Calculated properties

| crystal | case | theory | mean atomic charge of Zn from Bader analysis [e] | mean atomic charge of Mg from Bader analysis [e] | mean atomic charge of Ce from Bader analysis [e] | mean atomic charge of O from Bader analysis [e] |
|---|---|---|---|---|---|---|
| cubic rocksalt (B1) Zn0.67Mg0.33O doped with cerium on 4.17% of the cation sites, charge-balanced by vacancies on 4.17% of the cation sites | zero stress, one Zn28Mg16Ce2O48 special quasirandom structure (SQS) | r2SCAN+rVV10 | 1.32 | 1.75 | 2.29 | -1.45 |